DFT results

Q: What does r²SCAN give for the 12 O atoms (those within 4 Å of the defect) at interstitial H (charge -1; as H on metal; nearest metals Ga at 1.5 Å, Ga at 2.6 Å, Ga at 2.8 Å, Ga at 3.1 Å and Zn at 3.1 Å) in Ga-Zn-O in the amorphous phase (Ga:Zn at. ratio 2:1) (remark: not checked against measurements; a learned potential made the glass; usually not the lowest form at this charge; includes a lasting rearrangement of the glass; without the cell's charged background, about 0.2 eV higher per unit of positive charge)?
A: The mean initial-state O 1s binding-energy shift (relative to the same atoms without the defect) is -0.11 eV.

Task: estimate the r²SCAN result for the 15 O atoms (those within 4 Å of the defect) at an O vacancy holding two H (charge 0; as two H on metals; the missing O was bonded to 1 Ga and 3 Zn; nearest metals Zn at 2.0 Å, Ga at 2.2 Å, Zn at 2.3 Å, Zn at 2.3 Å and Ga at 3.3 Å) in Ga-Zn-O in the amorphous phase (Ga:Zn at. ratio 1:2) (remark: not checked against measurements; a learned potential made the glass).
Answer: mean initial-state O 1s binding-energy shift (relative to the same atoms without the defect) -0.01 eV

Q: What does r²SCAN give for the 16 O atoms (those within 4 Å of the defect) at an O vacancy holding one H (charge -1; as H on metal; the missing O was bonded to 2 In and 2 Zn; nearest metals Zn at 1.8 Å, In at 1.9 Å, In at 1.9 Å, Zn at 2.5 Å and Zn at 3.1 Å) in amorphous indium gallium zinc oxide with an atomic ratio of In:Ga:Zn = 5:1:6 (remark: not checked against measurements; a learned potential made the glass; the structure isn't a minimum in HSE06; metals trap two of the electrons, and in HSE06 such forms are almost never as stable as charge +1; without the cell's charged background, about 0.2 eV higher per unit of positive charge)?
A: The mean initial-state O 1s binding-energy shift (relative to the same atoms without the defect) is 0.04 eV.

Q: What does r²SCAN give for the 21 O atoms (those within 4 Å of the defect) at an O vacancy with one H 4.3 Å away (charge -1; as H on metal; the missing O was bonded to 1 In and 2 Ga; the metals nearest to the vacant site are Ga at 1.6 Å, Ga at 1.7 Å, In at 1.8 Å, Ga at 2.7 Å and Ga at 4.2 Å) in In-Ga-O in the amorphous phase (In:Ga at. ratio 1:1) (remark: not checked against measurements; a learned potential made the glass; metals trap two of the electrons, and in HSE06 such forms are almost never as stable as charge +1; without the cell's charged background, about 0.2 eV higher per unit of positive charge)?
A: The mean initial-state O 1s binding-energy shift (relative to the same atoms without the defect) is 0.00 eV.